Calculated properties

orthorhombic PdSi2Zr [Pmn21] | PET-OMAD-S (machine-learned potential) | K0 151 GPa
STeW, atomically thin sheet, parallel bilayer, S-on-W stacking | r2SCAN+D3(BJ) (remark: doubtful) | ionization energy 3.16 eV
monoclinic C4HfNbTa2V2 [Pm], SL with (m, n) = (1, 1) | PBEsol | DOS near EF (about ±0.4 eV) 0.335 states/eV per atom
ordered AlTe0.5Se0.5, atomically thin sheet, parallel bilayer, Se-on-Al stacking | PET-OMat-S+D3(BJ) (machine-learned potential) | interlayer binding energy Eb of the two sheets 0.270 J m⁻²
AgAuCuIn [Pmm2], 1 + 1 superlattice | MACE-MPA-0 (machine-learned potential) | ΔHf 0.00 eV/atom
HfSSe, atomically thin sheet, bilayer, 180° twist, S on top of S | rSCAN (remark: doubtful) | conduction band minimum below the vacuum level 5.13 eV
NbSe2 (niobium diselenide), atomically thin sheet, two monolayers stacked with a 180° twist, selenium above niobium | PBE+D3(BJ) | WF 5.55 eV
TaWN [P3m1], 3 + 3 superlattice | PET-OMat-S (machine-learned potential) | atomic volume 12.8 Å³ per atom
monoclinic ordered GeS0.25Se0.25Te0.5 [Pm] | HSE06@PBE | calculated bandgap energy 0.71 eV
VAsBr, sheet, two layers, parallel, As over a hollow | PBE+D3(BJ) (remark: doubtful) | WF 4.09 eV
monoclinic I4S2Sb4SeTe [Pm], SL with (m, n) = (1, 1) | PET-MAD-S 1.6+D3(BJ) (machine-learned potential) | K0 20 GPa
A15 Mo3Pt [Pm-3n] | PBEsol | DOS near EF (about ±0.4 eV) 1.024 states/eV per atom
SnBiSbS4, sheet | SevenNet-l3i5 (machine-learned potential) (remark: doubtful: it includes the strain energy of another functional's geometry) | ΔHf -0.32 eV/atom
trigonal ordered In0.75Ga0.25Te0.5S0.5 [P3m1] | r2SCAN+D3(BJ) | ΔHf -0.55 eV/atom
orthorhombic ordered Cd0.5Zn0.5Se0.5S0.5 [Pmm2], SL with (m, n) = (3, 3) | PBEsol | conduction-band effective mass 0.11 m_0
Ni2Pd2SiGe3 [Pm], 1 + 1 superlattice | r2SCAN | atomic volume 14.4 Å³ per atom
antifluorite Na2Se [Fm-3m] | PBEsol | isotropic shear modulus μ (Hill approximation) 15.60 GPa | polycrystalline Young's modulus (Hill) 38.94 GPa | elastic modulus C11 46.63 GPa | elastic modulus C12 15.36 GPa | elastic modulus C44 15.57 GPa | Hill-averaged Poisson ratio 0.248
TaVNbCN2 [Amm2], 1 + 1 superlattice | LDA (remark: doubtful: it includes the strain energy of another functional's geometry) | ΔHf -1.06 eV/atom
monoclinic BrClPd [P2/c], SL with (m, n) = (2, 2) | rev-vdW-DF2 | D_calc 4.814 g cm⁻³ | average nearest-neighbor distance 2.394 angstrom | unit-cell parameter a 12.44 angstrom | b 3.882 angstrom | lattice parameter c 6.480 angstrom | conventional unit cell angle β 101.9 degrees
hexagonal SnSb (tin antimonide) [P6/mmm], SL with (m, n) = (3, 3) | r2SCAN | D_calc 7.104 g cm⁻³ | average nearest-neighbor distance 3.066 angstrom | unit-cell parameter a 3.248 angstrom | lattice parameter c 18.45 angstrom | average nearest-neighbor distance around Sn (CN = 8) 3.202 angstrom | average nearest-neighbor distance around Sb (CN = 8) 3.208 angstrom [measured: SnSb (B1, Fm-3m): density 6.94 g/cm³]
trigonal ordered Hf0.5Zr0.5WN2 [P-3m1], SL with (m, n) = (1, 1) | PBE | DOS near EF (about ±0.4 eV) 0.316 states/eV per atom
InS (indium monosulfide), atomically thin sheet, parallel bilayer, S-on-In stacking | vdW-DF-cx | calculated smallest valence-to-conduction band gap at the same k-point 1.448 eV
BiSbSe2Te, atomically thin sheet, bilayer, 180° twist, Se on top of Se | r2SCAN+rVV10 | conduction band minimum below the vacuum level 4.70 eV
InGaAl2O6 [Pm], 2 + 2 superlattice | revPBE (remark: doubtful) | harmonic mean of the directional hole effective masses 4.667 m_0
rhombohedral ordered Cd0.5Hg0.5S0.5Se0.5 [R3m] | PBE | unit-cell parameter a 4.313 angstrom | lattice parameter c 21.08 angstrom | D_calc 6.221 g cm⁻³ | average nearest-neighbor distance 2.601 angstrom | average nearest-neighbor distance around Hg (CN = 4) 2.644 angstrom
TaNb3N4 [Pmm2] | MACE-MPA-0 (machine-learned potential) | ΔHf -1.10 eV/atom
Mg2RbAgF6 [P4/mmm], 1 + 1 superlattice | LDA | harmonic mean of the directional hole effective masses 3.001 m_0
tetragonal ordered Al0.5Ga0.5N [P-4m2], SL with (m, n) = (4, 4) | PBEsol+D3(BJ) | conduction-band effective mass 0.25 m_0
tetragonal ordered AlSb0.5As0.5 [P-4m2], SL with (m, n) = (1, 1) | MS2 | atomic volume 26.0 Å³ per atom
Y3GaC [Pm-3m] | r2SCAN | ΔHf -0.65 eV/atom
SnS2 (tin(IV) sulfide), atomically thin sheet, two monolayers stacked with a 180° twist, sulfur above tin | r2SCAN+D3(BJ) | conduction band minimum below the vacuum level 5.28 eV
WS2, sheet, two layers, parallel, S over W | rev-vdW-DF2 | interlayer binding energy Eb of the two sheets 0.397 J m⁻²